We ran r2SCAN on MgRh2In [No. 225] and found that its Rh 4d partial density of states at the Fermi level per eV per Rh atom is 0.46, its In 5s partial density of states at the Fermi level per eV per In atom is 0.042 and its In 5p partial density of states at the Fermi level per eV per In atom is 0.19.

When La2Co2Cu [No. 71] is calculated with r2SCAN, the La 5d partial density of states at the Fermi level per eV per La atom is 0.60, the La 4f partial density of states at the Fermi level per eV per La atom is 0.078, the Co 3d partial density of states at the Fermi level per eV per Co atom is 0.44 and the Cu 3d partial density of states at the Fermi level per eV per Cu atom is 0.060.

We ran r2SCAN on Ag3Au8Al2 [No. 10] and found that its Ag 4d partial density of states at the Fermi level per eV per Ag atom is 0.035, its Au 5d partial density of states at the Fermi level per eV per Au atom is 0.097 and its Al 3p partial density of states at the Fermi level per eV per Al atom is 0.45.

When Pd6Au5Ge [No. 71] is calculated with r2SCAN, the Pd 4d partial density of states at the Fermi level per eV per Pd atom is 0.21, the Au 5d partial density of states at the Fermi level per eV per Au atom is 0.091, the Ge 4s partial density of states at the Fermi level per eV per Ge atom is 0.066 and the Ge 4p partial density of states at the Fermi level per eV per Ge atom is 0.33.